Simulation summary

G0W0@r2SCAN predicts that BSe (R-3m) (start: r²SCAN) has a G0W0-corrected r2SCAN minimum direct band gap of 4.39 eV and an energy difference between the lowest direct and fundamental quasiparticle gaps (G₀W₀, r²SCAN starting point) of 1.22 eV. r²SCAN gives the (02-21) facet of barium lanthanum tungsten oxide (Ba8La15WO32) (R-3m) an ionization potential of 2.38 eV. r²SCAN gives the Zr-Ni-Al compound Zr6NiAl2 (P-62m) a bulk elastic modulus of 109 GPa. an optimally tuned hybrid (PBE-based, with a spin-orbit correction) predicts that aluminum tin bismuth telluride (Al4SnBi2Te) (I-42m) has an offset of the lowest direct gap above the band gap, calculated with the optimally tuned hybrid of 0.00 eV. r2SCAN+rVV10 predicts that the (010) facet of sodium copper hafnium selenide (NaCuHf2Se5) (Cmcm) has an ionization potential of 4.09 eV. r2SCAN+rVV10 predicts that chalcopyrite AgGaSe2 has an elongation of the crystal's equilibrium form of 1.154, a flatness of the minimum-surface-energy crystal shape of 1, a dominant facet family's share of the equilibrium crystal shape (ECS) area of 38 %, a mean surface energy of the equilibrium morphology of 0.49 J/m2, a formation energy ΔEf for a 5 nm crystallite of -0.418 eV per atom and a sphericity of the Wulff shape of 0.93. the study of a defect (r2SCAN, against HSE06's band edges) gives Mn on Ta's site in weberite-type La3TaO7 (Cmcm) a formation energy of the defect with the Fermi level at mid-gap, under growth conditions that favour it of -0.34 eV. r2SCAN+rVV10 gives NOF (P212121) a magnetic moment per atom of 0.00 μ_B/atom. r²SCAN gives the (331) facet of Heusler Fe2MnGe a specific surface energy of 1.80 J/m2. HSE06 gives Ag16Ge7O20(CO4) (P1) a D_calc of 6.37 g cm⁻³ and an energy above the convex hull of competing phases of 41 meV atom⁻¹. HSE06 gives Cs2LiPSe4 (Fddd) a calculated band gap of 2.73 eV. r²SCAN predicts that the (40-1) facet of Ba-Pd-Bi compound BaPd3Bi2 (C2/m) (slab: large) has a r2SCAN-calculated oxygen adsorption energy ΔE_O of -0.797 eV. HSE06 predicts that gadolinium bismuth indium oxide (Gd15Bi16InO48) (R3) has a calculated band gap in the presence of spin-orbit coupling of 3.55 eV. r2SCAN+rVV10 predicts that the (111) facet of tantalum rhenium silicide (TaReSi) (Pnma) has a specific surface energy of 2.73 J/m2. the study of doping limits (r2SCAN, against HSE06's band edges) gives erbium silver telluride (ErAgTe2) (P3m1) a CBM energy minus n-type Fermi-level pinning energy of 1.22 eV, a p-type Fermi level limit above Ev of 0.15 eV and a lower of the two doping limits, each measured into the gap from its band edge of 0.15 eV. r²SCAN predicts that a neutral N vacancy in EuNiN (P42/mmc) (N-rich) has an E_f of 3.26 eV. r2SCAN+rVV10 gives cadmium zinc sulfide (Cd2ZnS3) (Cmc21) a D_calc of 4.66 g cm⁻³, an energy above the convex hull of competing phases of 3 meV atom⁻¹ and a cohesive energy of the solid of 3.09 eV per atom. r2SCAN+rVV10 predicts that the Zr-Sn-Bi compound Zr10Sn5Bi3 (P-62m) has a G of 68 GPa and a Young's modulus E of 170 GPa. r²SCAN predicts that scandium copper silicide (ScCu6Si2) (P4/mmm) has a G of 47 GPa and a Young's modulus E of 127 GPa. r²SCAN predicts that the (103) facet of W-Cr compound WCr2 (I4/mmm) (non-spin-polarized) has a specific surface energy of 3.45 J/m2. r²SCAN predicts that Y2Ni15Cu2 (R-3m) has a magnetic moment per atom of 0.36 μ_B/atom. r²SCAN gives barium zirconium fluoride (Ba2ZrF8) (Pnma) an enthalpy of formation of -4.22 eV per atom. r²SCAN predicts that yttrium tin carbide (Y4Sn2C) (I4/mmm) has a G of 47 GPa and a Young's modulus E of 116 GPa. r²SCAN gives a neutral N-site vacancy in hafnium titanium nitride (HfTi2N4) (Pnma) (at the N-rich extreme) an E_f of 0.65 eV.